Q: What does GGA-PBEsol give for RbInF₂Cl₂ (P4/mmm) (remark: without LO-TO splitting)?
A: The maximum zone-center phonon frequency (no LO-TO splitting) is 484 cm^-1.

Task: estimate the PET-OMat-S (machine-learned potential) result for Ta₂WMoC₄ (Amm2).
Answer: incompressibility 315 GPa

Q: What does r²SCAN give for CuAu-type InGaP₂ ((1,1) superlattice)?
A: The calculated density is 4.469 g cm⁻³, the average nearest-neighbor distance is 2.426 angstrom, the a-axis length is 4.003 angstrom, the lattice parameter c is 5.716 angstrom, the mean bond length at the In site for 4-fold coordination is 2.532 angstrom and the mean bond length at the Ga site for 4-fold coordination is 2.391 angstrom.

Q: What does PET-OMAD-S (machine-learned potential) give for NbRh2Zn (I4/mmm) (remark: without LO-TO splitting)?
A: The maximum zone-center phonon frequency (no LO-TO splitting) is 214 cm^-1.

Task: estimate the GGA-PBEsol result for CsRbLi₃I₅ (Cm).
Answer: ⟨ε∞⟩ 3.413 and static refractive index n(0) averaged over directions 1.847

Q: What does OFR2 give for inverse Heusler Mn₂CoSi (F-43m) (remark: doubtful)?
A: The net spin moment is 0.8 μB/atom.

Q: What does MACE-MPA-0 (machine-learned potential) give for Ir3RhP4S4 (R3)?
A: The incompressibility is 183 GPa.

Q: What does GGA-PBEsol give for In₂GaAl₂As₅ (I-4m2)?
A: The vt (polycrystal) is 2.638 km s⁻¹ and the Debye temperature from elastic constants is 299.9 K.

Task: estimate the GGA-PBEsol result for WO3 (P-421m) (-2.25% biaxial strain in the (100) plane).
Answer: lowest q = 0 optical phonon frequency ν_opt (minus sign if imaginary) 60.90 cm^-1

Q: What does HSE give for Ni2PtPd (P4/mmm)?
A: The volume is 14 Å³ per atom.

Task: estimate the HSE result for Cs₂KIrO₆ (Fm-3m).
Answer: formation energy from the elements -0.8 eV atom⁻¹

Task: estimate the PET-OMat-S (machine-learned potential) result for Al₄BAs₃Sb₂ (R3m) (at p = 1 GPa).
Answer: lowest q = 0 optical phonon frequency ν_opt (minus sign if imaginary) 35.47 cm^-1